crystal; symmetry; theory; strongest infrared line [cm-1]; strongest infrared line's intensity [km/mol]; total infrared intensity [km/mol]; highest polar longitudinal frequency [cm-1]
Mg2MnO4; P4122; r2SCAN+U and HSE06; 470; 769; 4882; 764
CH4LiN3; P21/c; r2SCAN+rVV10 and r2SCAN; 3155; 856; 5095; 3472
CaLaPTe; R3m; r2SCAN+rVV10 and r2SCAN; 217; 1393; 2181; 291
AgCO3; C2/c; r2SCAN and HSE06; 1305; 3364; 6605; 1508
bixbyite-type alumina; -; DFT-r2SCAN; 551; 2138; 3976; 886
TiSi2O6; C2/c; DFT-r2SCAN; 821; 2101; 10515; 1198
GeRuSe; Pmn21; DFT-r2SCAN; 227; 365; 1478; 316
MgZrN2; I41/amd; DFT-r2SCAN; 221; 3244; 8410; 717
mercury tetraborate; Pmn21; DFT-r2SCAN; 1054; 1514; 12312; 1310
HgBeTe2; Cm; r2SCAN+rVV10 and r2SCAN; 389; 258; 1144; 461
Ba2Zn2As2O; P63/mmc; DFT-r2SCAN; 390; 1160; 3667; 457
Pd2OF3; Pm; PBEsol+U; 485; 732; 1821; 622
Ga4GeSb2Se; I-42m; r2SCAN+rVV10 and r2SCAN; 227; 298; 1250; 271
KCoO2; I-42d; r2SCAN+U and HSE06; 619; 1513; 3944; 753
Mn2SiS4 olivine; -; r2SCAN and HSE06; 536; 720; 3135; 582
Gd2W4O15; P21/c; r2SCAN and HSE06; 807; 3261; 17061; 1013
barium zincate; Pna21; DFT-r2SCAN; 330; 445; 2255; 596
Na3VO3S; R3c; DFT-r2SCAN; 851; 1567; 3119; 914
selenium monosulfide; P1; r2SCAN+rVV10 and r2SCAN; 201; 16.4; 43.4; 436
KNpO2(NO3)3; C2/c; r2SCAN and HSE06; 1537; 1552; 6630; 1588
SrScO(AsO4); C2/c; DFT-r2SCAN; 518; 1623; 6403; 875
Au3NbTe2Se2; Cmm2; r2SCAN+rVV10 and r2SCAN; 273; 57.9; 182; 275
Sr2B2S5; P1; r2SCAN+rVV10 and r2SCAN; 763; 1392; 3738; 972
NH4Al(CO3)(OH)2; Pnma; r2SCAN+rVV10 and r2SCAN; 3556; 1271; 13127; 3593
KMnCl3·2H2O; P-1; r2SCAN+U and HSE06; 3538; 1955; 6889; 3581
weberite-type La3TaO7; Cmcm; DFT-r2SCAN; 241; 2291; 13216; 650
Ba2RuH6; Fm-3m; DFT-r2SCAN; 1405; 5621; 6586; 1467
orthorhombic YF3; Pnma; DFT-r2SCAN; 254; 265; 1283; 526
InSbSe; Cm; r2SCAN+rVV10 and r2SCAN; 171; 114; 325; 221
octalithium plumbate; R-3; DFT-r2SCAN; 533; 2079; 7995; 730
Ag2MgSnS4; I-4; DFT-r2SCAN; 319; 716; 2118; 384
AsS2; C2; r2SCAN+rVV10 and r2SCAN; 313; 98.1; 566; 493